DFT results

BrI2KSn in P2_1/m / r2SCAN+rVV10 / E_form -1.33 eV per atom
BeHg3Te4 in I-42m / PET-OMAD-S (machine-learned potential) / bulk modulus 46 GPa
AgAl2GaZn in I4mm, using the MgZnGaAl2 cell parameters / PBEsol / theoretical band gap Eg 0.00 eV
HfZrMo2Si2 in Cm / PET-MAD-S 1.6 (machine-learned potential) / Hill-averaged shear modulus GH 99.98 GPa / Young's modulus (Voigt–Reuss–Hill average) 247.9 GPa / Poisson's ratio (Hill) 0.240 / aggregate compressional wave velocity VP 5.791 km/s / polycrystalline transverse sound velocity 3.388 km/s / θD from elastic constants 439.8 K